Computed values

Within r2SCAN+rVV10//rev-vdW-DF2, CH3NC(CH3)NC* + O* -> CH2NC(CH3)NC* + OH* on Ir (111) (remark: the same calculation in rev-vdW-DF2 missed its lab check) is found to have an energy barrier measured from the isolated adsorbed reactants of 1.21 eV.
c-[C(CHC)CH(O)CCHCHCH]* + O* → c-[C(CHC)CCHCHCCH(O)]* + OH* on Ru(10-15) was studied in r2SCAN+rVV10//rev-vdW-DF2 (remark: the same calculation in rev-vdW-DF2 missed its lab check), where its energy barrier measured from the isolated adsorbed reactants equals 1.83 eV.
Within RPBE//rev-vdW-DF2, the reaction Mo(N(CH3)2)N* + H* → MoN* + HN(CH3)2* on Mo/N-terminated β-Mo2N(001) (remark: the saddle is only one stage's, and another may be higher; DFT didn't follow the whole path) is found to have an energy barrier measured from the isolated adsorbed reactants of 1.71 eV.
Within rev-vdW-DF2, the surface reaction Al(CH3CH(CH2)CH3)(ads) + H(ads) → Al(ads) + CH3CH(CH3)CH3(ads) on NiAl(110) with Al/Ni termination (remark: this method missed its lab check) is found to have an energy barrier measured from the isolated adsorbed reactants of 1.73 eV.
Within rev-vdW-DF2, the reaction Al(CH3)2* + CuCl* → Al(CH3)2Cl* + Cu* on Cu(111) (remark: this method missed its lab check; the path may rise further; a lower minimum lies just before the saddle; only an estimate, as no saddle converged; the top lies below the separated reactants or products) is found to have an energy barrier measured from the isolated adsorbed reactants of -0.05 eV.
Within optB88-vdW//rev-vdW-DF2, the reaction MoO2(acac)2* + H* → MoO2(acac)* + Hacac* on Mo(110) (Hacac: acetylacetone (enol), acac: acetylacetonate) (remark: the same calculation in rev-vdW-DF2 missed its lab check; the saddle is only one stage's, and another may be higher; DFT didn't follow the whole path) is found to have an energy barrier measured from the isolated adsorbed reactants of 1.80 eV.
Within RPBE//rev-vdW-DF2, the reaction Rh(Me-amd)(CO)2* + H* → Rh(CO)2* + HMe-amd* on Si-terminated MnP-type RhSi(011) (axes b < a < c) (HMe-amd: N,N'-dimethylacetamidine, Me-amd: N,N'-dimethylacetamidinate) is found to have an energy barrier measured from the isolated adsorbed reactants of 0.53 eV.
Within r2SCAN+rVV10//rev-vdW-DF2, the reaction NH3* + Cl* → NH2* + HCl* on the Al/Rh-terminated RhAl(110) surface (remark: the same calculation in rev-vdW-DF2 missed its lab check; only an estimate, as no saddle converged) is found to have an energy barrier measured from the isolated adsorbed reactants of 1.63 eV.
Within rev-vdW-DF2, the reaction WF6* + SiCl3* → WF5* + SiCl3F* on Si-terminated tetragonal WSi2(112) (remark: this method missed its lab check; a much lower path may exist; further bonds break past the saddle) is found to have an energy barrier measured from the isolated adsorbed reactants of 1.67 eV.
the surface reaction TiF4(ads) + AlH3(ads) → AlH3F(ads) + TiF3(ads) on Al-terminated Al3Ti(110) was studied in optB88-vdW//rev-vdW-DF2 (remark: the same calculation in rev-vdW-DF2 missed its lab check), where its energy barrier measured from the isolated adsorbed reactants equals 1.06 eV.
the reaction Ni(CH2CHCH2)2* + O* → Ni(CH2CHCH2)(CH2CHCH)* + OH* on Ni(111) was studied in r2SCAN+rVV10//rev-vdW-DF2 (remark: the same calculation in rev-vdW-DF2 missed its lab check), where its energy barrier measured from the isolated adsorbed reactants equals 0.90 eV.
the reaction Ti(N(CH3)2)2* + H* → Ti(N(CH3)2)* + HN(CH3)2* on Si-terminated C49-TiSi2(021) (axes a < c < b) was studied in RPBE//rev-vdW-DF2 (remark: the saddle is only one stage's, and another may be higher; DFT didn't follow the whole path), where its energy barrier measured from the isolated adsorbed reactants equals 1.35 eV.